DFT results

- SiO2 (amorphous), one triplet O2 molecule: PBE0-D3(BJ) on r²SCAN+rVV10 geometries (remark: not checked against measurements; a learned potential made the glass; the search can miss sites where the gas takes an electron or reacts) median permeation activation energy EP (5 cells, maximum along the most favorable pathway through the glass, measured from the free gas) 0.66 eV, overall diffusion barrier along the optimal minimum-energy path (MEP) through the glass, referenced to the lowest-energy site (5-cell median) 0.89 eV
- hydrogenated amorphous silicon carbonitride (SiCN:H) with 39% H (modelled as Si36N22C28H54), one Ne atom, at one cell's bottleneck, centred 2 Å from the nearest atom of the undisturbed glass, closest contact Ne to H 2.13 Å: rev-vdW-DF2 on r²SCAN+rVV10 geometries (remark: not checked against measurements; the glass is a bond-switching model) permeation activation energy EP (maximum along the most favorable pathway through the glass, measured from the free gas) 0.19 eV, diffusion barrier (highest point on the lowest-barrier path through the glass, relative to the lowest-energy site) 0.27 eV
- amorphous hydrogenated silicon nitride (SiN:H) with 20 atomic percent hydrogen (simulation cell Si44N62H26), one NO molecule, at the bottleneck of one cell, in a ring of 9 Si and 9 N atoms, centered 1.69 Å from the nearest atom of the unperturbed glass, shortest contact O–H 1.93 Å: r²SCAN on r²SCAN+rVV10 geometries (remark: not checked against measurements; the glass is a bond-switching model; the search can miss sites where the gas takes an electron or reacts; for the intact gas, which may also react with the glass) permeation activation energy EP (maximum along the most favorable pathway through the glass, measured from the free gas) 0.79 eV
- a-SiOC (9 at.% C, H-free, Si42C10O64 supercell), one CH4 molecule, at the migration bottleneck of one glass model, inside a ring with 7 Si and 7 O members, centred 2.31 Å from the nearest atom before gas insertion, tightest contact 2.12 Å from guest H to host O: r²SCAN+rVV10 (remark: not checked against measurements; the glass is a bond-switching model) permeation activation energy EP (maximum along the most favorable pathway through the glass, measured from the free gas) 1.37 eV, diffusion barrier (highest point on the lowest-barrier path through the glass, relative to the lowest-energy site) 1.71 eV, zero-point contribution to the permeation barrier 0.16 eV
- amorphous SiOCN with 11% H (modelled as Si40O40N18C10H14), one HF molecule, at one cell's bottleneck, in a ring of 7 Si, 2 N and 5 O atoms, centred 1.57 Å from the nearest atom of the undisturbed glass, closest contact H to O 1.43 Å: r²SCAN on r²SCAN+rVV10 geometries (remark: not checked against measurements; the glass is a bond-switching model; for the intact gas, which may also react with the glass) permeation activation energy EP (maximum along the most favorable pathway through the glass, measured from the free gas) 0.98 eV, diffusion barrier (highest point on the lowest-barrier path through the glass, relative to the lowest-energy site) 1.49 eV
- amorphous SiC:H dielectric whose H atomic fraction is 42% (represented by Si40C44H60), one CO molecule, diffusion bottleneck in a single cell, its center 1.23 Å from the closest atom of the guest-free glass, closest contact d(C–H) = 1.87 Å: r²SCAN on r²SCAN+rVV10 geometries (remark: not checked against measurements; the glass is a bond-switching model; for the intact gas, which may also react with the glass) permeation activation energy EP (maximum along the most favorable pathway through the glass, measured from the free gas) 1.10 eV, diffusion barrier (highest point on the lowest-barrier path through the glass, relative to the lowest-energy site) 1.09 eV
- porous organosilicate glass (SiCOH) with a CH3:Si ratio of 2:3 (Si27C18O45H54 model), one CH4 molecule, single-cell bottleneck, center-to-nearest-atom distance 2.71 Å in the pristine glass, closest gas–glass approach 2.41 Å between H and H: r²SCAN on r²SCAN+rVV10 geometries (remark: not checked against measurements; the glass is a bond-switching model; the gas only turns or shifts at the saddle; one of the path's saddles is unconfirmed, so the barrier may be too low; a lower path may be missing) permeation activation energy EP (maximum along the most favorable pathway through the glass, measured from the free gas) 0.00 eV, diffusion barrier (highest point on the lowest-barrier path through the glass, relative to the lowest-energy site) 0.08 eV
- phosphosilicate glass (PSG) with P:Si = 1:8 (Si32P4O74 model), one Xe atom, bottleneck of one cell, ring = 9 Si + 1 P + 10 O, d(bottleneck center–nearest atom) = 2.21 Å in the unperturbed host, guest–host d_min = 2.89 Å for Xe···O: r²SCAN on r²SCAN+rVV10 geometries (remark: not checked against measurements; the glass is a bond-switching model) permeation activation energy EP (maximum along the most favorable pathway through the glass, measured from the free gas) 2.73 eV, diffusion barrier (highest point on the lowest-barrier path through the glass, relative to the lowest-energy site) 2.03 eV
- organosilicate glass (SiCOH) with 25% of the bridging O atoms replaced by CH2 (Si32C16O48H32 supercell), one NH3 molecule, bottleneck of one cell, ring = 9 Si + 3 C + 6 O, d(bottleneck center–nearest atom) = 2.07 Å in the unperturbed host, guest–host d_min = 1.94 Å for H···O: r²SCAN on r²SCAN+rVV10 geometries (remark: not checked against measurements; the glass is a bond-switching model) permeation activation energy EP (maximum along the most favorable pathway through the glass, measured from the free gas) 0.51 eV, diffusion barrier (highest point on the lowest-barrier path through the glass, relative to the lowest-energy site) 0.80 eV
- OSG (SiCOH) with one methyl group per three Si atoms (modeled as Si30C10O55H30), one NH3 molecule, at the migration bottleneck of one glass model, inside a ring with 10 Si and 10 O members, centred 0.9 Å from the nearest atom before gas insertion, tightest contact 2.10 Å from guest H to host O: r²SCAN+rVV10 (remark: not checked against measurements; the glass is a bond-switching model; a lower path may be missing) permeation activation energy EP (maximum along the most favorable pathway through the glass, measured from the free gas) 0.29 eV, diffusion barrier (highest point on the lowest-barrier path through the glass, relative to the lowest-energy site) 0.74 eV, zero-point contribution to the permeation barrier 0.10 eV
- F-doped silicon oxide (SiOF) with 7 at.% F (amorphous Si36F8O68 model), one H2O molecule, at the bottleneck of one cell, in a ring of 10 Si and 10 O atoms, centered 2.37 Å from the nearest atom of the unperturbed glass, shortest contact H–F 1.80 Å: r²SCAN on r²SCAN+rVV10 geometries (remark: not checked against measurements; the glass is a bond-switching model) permeation activation energy EP (maximum along the most favorable pathway through the glass, measured from the free gas) -0.04 eV, diffusion barrier (highest point on the lowest-barrier path through the glass, relative to the lowest-energy site) 0.32 eV
- borophosphosilicate glass (Si28B6P4O75, B:P:Si = 3:2:14), one CO2 molecule: PBE0-D3(BJ) on r²SCAN+rVV10 geometries (remark: not checked against measurements; the glass is a bond-switching model) median permeation activation energy EP (5 cells, maximum along the most favorable pathway through the glass, measured from the free gas) 0.98 eV, overall diffusion barrier along the optimal minimum-energy path (MEP) through the glass, referenced to the lowest-energy site (5-cell median) 1.36 eV